transition-state theory with Eckart tunneling on PW6B95-D3(BJ)//ωB97X-D3(BJ) gives the protolytic ligand substitution of MoI4(g) with (CH3)3CNH2(g) that produces Mo((CH3)3CNH)I3(g) and releases HI(g) (remark: the same calculation in ωB97M-V missed its lab check on rates) a log10(k∞/cm³ molecule⁻¹ s⁻¹) at 100 °C of -21.4, a log10(k∞/cm³ molecule⁻¹ s⁻¹) at 200 °C of -20.1, a log10(k∞/cm³ molecule⁻¹ s⁻¹) at 300 °C of -19.2 and a log10(k∞/cm³ molecule⁻¹ s⁻¹) at 400 °C of -18.6.

r2SCAN with a full core hole gives an O atom (neighbours Ga at 1.81 Å (which has 4 O), Ga at 1.89 Å (4 O), In at 2.15 Å (6 O)) in a-InGaZnO4 cooled at a rate of 3 × 10¹² K/s (sample 5, generated by quenching, no defect introduced, smeared by 1 eV, energy axis anchored to the peak position measured for ZnO) (remark: such values missed their lab check; a learned potential made the glass) an O K-edge absorption onset at a cross section of 0.25 Mb of 532.63 eV, a centre of gravity of the oxygen K-edge X-ray absorption spectrum over 528–548 eV of 538.65 eV, a position of the 1st of 2 absorption peaks at the O K edge of 534.4 eV and a position of the 2nd of 2 oxygen K-edge absorption peaks of 536.5 eV.

DFT (r2SCAN) predicts that silver interstitial close to the amorphous Al2O3/amorphous InGaZn4O7 interface (0.1 Å into the amorphous InGaZn4O7 from interface 1, bonded to 4 O at charge +3, bonded to 4 O + 1 Zn at charge +1, Fermi level at the VBM of amorphous InGaZn4O7, against fcc Ag) (remark: one site in one model; not converged with the cell's size; its depth differs with its charge; not checked against measurements) has an E^f (q = +3) of 0.35 eV and an E^f (q = +2) of 0.17 eV.

HSE06 on r2SCAN geometries gives an O atom (bonded to 3 In and 1 Ga; 3.03 Å from the defect) at an O vacancy (charge 0; the missing O was bonded to 4 In; nearest metals In at 1.7 Å, In at 2.3 Å, In at 2.6 Å, In at 2.7 Å and Ga at 2.9 Å) in non-crystalline In-Ga oxide of metal composition In:Ga = 3:1 (remark: such values missed their lab check; a learned potential made the glass; it may ionize in a larger cell) a ¹⁷O NMR quadrupolar coupling parameter C_Q of 1.88 MHz.

DD-PBE0 on HSE06 geometries predicts that Zn on Al's site next to interstitial H in α-Al2O3 [R-3c] (charge +2, spin 1, about C1 symmetry, nucleus: O with 3 Al at 1.91 to 2.00 Å, with the most spin) has a Fermi contact hyperfine coupling a_iso of ¹⁷O of -31.0 MHz, a ¹⁷O dipolar hyperfine coupling T (A∥ = a_iso + 2T) of -63.6 MHz, an e²qQ/h for ¹⁷O of -13.5 MHz and a net unpaired spin inside the atomic Voronoi polyhedron of 0.844 electrons.

LAK ΔSCF on r2SCAN geometries gives a Ga atom (neighbours O at 1.84, 1.85 and 1.85 Å; H at 1.54 Å; nearest metal Zn at 2.90 Å; 1.54 Å from the defect) at an O vacancy with one H 2.0 Å away (charge -1; as H on metal; the missing O was bonded to 1 In and 2 Ga; the metals nearest to the vacant site are Ga at 1.5 Å, In at 1.6 Å, Ga at 2.3 Å, Ga at 3.3 Å and Zn at 3.6 Å) in amorphous multicomponent oxide with In, Ga and Zn cations in a mole ratio of 1:4:1 (remark: not checked against measurements; a learned potential made the glass; metals trap two of the electrons, and in HSE06 such forms are almost never as stable as charge +1; without the cell's charged background, about 0.2 eV higher per unit of positive charge) an EB(Ga 2p) − ⟨EB(Ga 2p, defect-free film)⟩ of -0.38 eV.

HSE06 ΔSCF on r2SCAN+rVV10 geometries gives a Cl atom (bonded to B; one of 2 alike) of intact adsorbed BCl3 on β-Si3N4(0001) surface with 6.0 OH and 6.0 NH groups per nm² (at a coverage of 0.67/nm²) (remark: not checked against measurements; the surface is metastable, as it has a lower form; a bond of the surface opens) a Cl 2p3/2 XPS chemical shift referenced to the Cl atom bonded to B in the free BCl3 molecule of -2.77 eV.

transition-state theory on r2SCAN+rVV10 gives one H2 molecule in vitreous CaMgSi2O6 (remark: not checked against measurements; a learned potential made the glass; uncertain by an order of magnitude or more; a real film may be far more permeable; in some cells a lower path may be missing, or one of the path's saddles is unconfirmed, so the barrier may be too low) a dilute-gas permeability at 25 °C (log10 of the value in mol/(m s Pa), median of 5 cells) of -31.9, a dilute-gas permeability at 200 °C (log10 of the value in mol/(m s Pa), median of 5 cells) of -25.2, a dilute-gas permeability at 400 °C (log10 of the value in mol/(m s Pa), median of 5 cells) of -21.8 and a dilute-gas permeability at 900 °C (log10 of the value in mol/(m s Pa), median of 5 cells) of -18.3.

DFT-PBEsol predicts that the S(i) defect in sinoite (disilicon dinitride oxide) (at the global minimum of its migration energy profile) (remark: not checked against measurements) has a V_rel (q = -2, EF = VBM) of 17.8 Å3 and an Ω_rel for q = -2 with EF at the conduction-band minimum of -3.0 Å3.

HSE06 ΔSCF on r2SCAN geometries gives the La(Hf)-H(i) associate in HZO (HfZrO4) [Pc] (polar orthorhombic phase, Hf and Zr in alternate (001) planes, charge -2, atom: Hf with 7 O at 2.10 to 2.30 Å and 1 H at 2.15 Å, 2.2 Å from the defect) (remark: such values missed their lab check, which had only other elements; the frozen core may make Hf's shifts 10 to 20% too large) a change in hafnium 4f binding energy from its perfect-crystal value of -0.29 eV.

hybrid DFT (HSE06) predicts that C on O's site with added H near the interface of amorphous HfO2 on amorphous InGa3Zn2O8 (6.8 Å into the amorphous InGa3Zn2O8 from interface 2) (remark: one site in one model; this method missed its lab check) has a Fermi contact term of the C-13 hyperfine interaction on the highest-spin-density atom, charge state +4 of 78.1 MHz.

r2SCAN+rVV10 predicts that the reaction Si-C + HCl → Si-Cl + H-C of one molecule with one Si-C bond in amorphous hydrogenated silicon carbide (a-SiC:H) containing 42 at.% hydrogen (Si40C44H60 model) (one 1.88 Å bond taken as typical, Si (attacked, 4 C neighbours) and C (leaving, 2 H and 2 Si neighbours at 107°, 108° and 111° to the bond), molecule at the site, pre-reaction) (remark: the glass is a bond-switching model) has a partial charge of the attacked silicon from Bader analysis of 2.72 e, a Bader charge on the leaving C atom of -1.42 e, a partial charge (Bader) on the molecule's Cl of -0.38 e and a Bader effective charge of the H atom that undergoes transfer of 0.33 e.

r2SCAN+rVV10 gives lone magnesium atom on a free-standing one-layer 1H-WSe2 membrane with a top-side Se vacancy dimer (at the saddle point for penetration through the sheet) a Δz from the sheet mid-plane (positive upward) of 0.13 Å, a Bader charge of Mg of 1.54 e, an atomic moment of magnesium by Hirshfeld analysis of 0.01 μB, a total spin moment M_tot of 0.0 μB, a shortest Mg–Se interatomic distance of 2.54 Å and a shortest Mg–W interatomic distance of 2.55 Å.

DFT (r2SCAN) predicts that Ru at the Σ = 9 (221)[1-10] symmetric tilt grain boundary in fcc Rh (areal solute density 1.15 atoms/nm²) (remark: this method missed its lab check) has an E_seg at the most stable site (reference: most stable site in bulk Rh, negative = bound) of -0.05 eV.

LAK on r2SCAN geometries gives a Zn atom (bonded to 4 O; 3.80 Å from the defect) at an O vacancy holding one H (charge +1; as H on metal; the missing O was bonded to 3 In; nearest metals In at 1.9 Å, In at 2.0 Å, In at 2.1 Å, Zn at 3.5 Å and In at 3.5 Å) in non-crystalline In-Zn oxide of metal composition In:Zn = 5:1 (remark: such values missed their lab check; a learned potential made the glass) a QCC C_Q for Zn-67 of 15.1 MHz.

DFT (LDA) gives GaN with 8.33% cation-site In doping in the layered-hexagonal (h-BN-type) phase, layers held planar (on a wurtzite-phase (0001) template at -1% epitaxial strain, single quasirandom Ga44In4N48 supercell) (remark: not checked against measurements) a lattice parameter a of 3.150 Å and a c of 5.228 Å.

rev-vdW-DF2 on r2SCAN+rVV10 geometries predicts that Cd single atom + 2 V_Se2 (adjacent columns) in free-standing 1H-MoSe2 monolayer (remark: the same calculation in r2SCAN+rVV10 missed its lab check) has a binding energy at the most stable site, relative to the free atom (positive = bound) of 0.81 eV, a relative energy of the permeation transition state (reference: isolated atom) of -0.17 eV, an energy at the most stable site relative to an adatom on the pristine sheet of -0.64 eV and a saddle-point energy for permeation through the sheet, relative to an adatom on the pristine sheet of 0.00 eV.

DD-r2SCAN predicts that Pb on Zn's site in zinc-blende ZnS [F-43m] (net spin 0 μB at charge +2 and 1 μB at charge +1) has a ΔQ (+2/+1) of 2.07 amu^½ Å and a largest single-atom relaxation between charge states +2 and +1 of 0.13 Å.

HSE06 on r2SCAN geometries gives a Ga atom (bonded to 4 O; 3.55 Å from the defect) at an O vacancy (charge +2; the missing O was bonded to 1 In and 2 Zn; nearest metals Zn at 2.0 Å, Zn at 2.4 Å, In at 2.7 Å, Ga at 3.1 Å and Ga at 3.5 Å) in amorphous multicomponent oxide with In, Ga and Zn cations in a mole ratio of 1:1:2 (remark: such values missed their lab check; a learned potential made the glass) a C_Q (e²qQ/h) of ⁷¹Ga of -8.7 MHz.

DFT (r2SCAN) predicts that a Ga atom (bonded to 4 O; 3.85 Å from the defect) at an O vacancy holding one H (charge +1; as H on metal; the missing O was bonded to 3 Ga; nearest metals Ga at 1.9 Å, Ga at 1.9 Å, Ga at 2.2 Å, Ga at 3.2 Å and Ga at 3.4 Å) in amorphous-phase Ga2O3 (remark: such values missed their lab check; a learned potential made the glass; the sign means little, as η is near 1) has a C_Q (e²qQ/h) of ⁷¹Ga of -16.3 MHz and a η (EFG) of 0.95.

r2SCAN+rVV10//rev-vdW-DF2 predicts that dissociation of adsorbed cyclo[CH2CH2CH2CHCH] into adsorbed cyclo[CH2CH2CHCHCH] and adsorbed H on the Ni/Si-terminated NiSi(010) slab (axis convention b < a < c) (remark: not checked against measurements) has a reaction energy relative to isolated adsorbed species, without coadsorbate interactions of 0.19 eV.

optB86b-vdW predicts that a 6-layer stack of BN in Ab Bc Ca Ab Ca Bc stacking (stacking notation starts at the bottom, capitals mark anions) (remark: not checked against measurements) has a lattice constant (fixed at the monolayer value) of 2.510 Å, a potential step (top vacuum minus bottom vacuum) of 146.3 mV and a vertical 2D polarization (up is positive) of 1.295 pC/m.

DFT (r2SCAN) predicts that scandium trialuminide (Al3Sc) [Pm-3m] (L1₂, (110) plane, [001] shear direction, other stresses zero) (remark: past the first instability in r2SCAN) has a bond distance r_Al–Sc (bond with the largest elongation, shear strain 24.5%) of 3.212 Å, a bond distance r_Al–Sc (bond with the largest elongation, shear strain 28%) of 3.269 Å, a bond distance r_Al–Sc (bond with the largest elongation, shear strain 31.5%) of 3.330 Å, a bond distance r_Al–Sc (bond with the largest elongation, shear strain 35%) of 3.389 Å and a bond distance r_Al–Sc (bond with the largest elongation, shear strain 38.5%) of 3.450 Å.

ωB97X-D3(BJ) predicts that the gas-phase ligand exchange Nb((CH3)3CN)(N(CH3)2)3 + AlH(CH3)2 → NbH((CH3)3CN)(N(CH3)2)2 + Al(N(CH3)2)(CH3)2 has a length of the newly formed Nb–H bond in the first product of 1.81 Å, a MBO(Nb–H) for the new bond in the first product of 0.94, a charge on Nb in the first product from Hirshfeld population analysis of 0.69 e, an Al-N distance (new bond, second product) of 1.78 Å, a MBO of the newly formed Al–N bond in product 2 of 1.14 and a Hirshfeld (stockholder) charge on the second product's Al atom of 0.57 e.